In2GaAlSb4 (space group I-4, tetragonal) / DFT-LDA / elastic Debye temperature 237.5 K
Rb2CsKAg4Se4 (space group C2/m), on the lattice of Rb2CsKAg4Te4 / HSE06 hybrid DFT / calculated smallest direct gap 0.926 eV